First-principles data

tetragonal Mn4Co5 in #139 (uniaxial [100] strain of +1.2%) was studied in DFT-PBEsol, where its average DOS within approximately ±0.2 eV of the Fermi level equals 1.374 states/eV per atom, its DOS spin polarization near EF equals 19.87 %, its maximum spin magnetic moment on a single atom equals 2.326 Bohr magnetons, its E_strained − E_unstrained equals 0.684 meV atom⁻¹ and its longitudinal stress in uniaxial tension (+) or compression (−) equals 1.710 GPa.